| Crystal | Symmetry | Method | Theoretical E_gap [eV] | expt. |
|---|---|---|---|---|
| RbNa(SH)2 | I4/m | HSE | 4.44 | - |
| orthorhombic Ag8SnSe6 | Pmn21 | HSE | 0.84 | optical gap = 0.83 eV (β', 295 K, absorption edge) |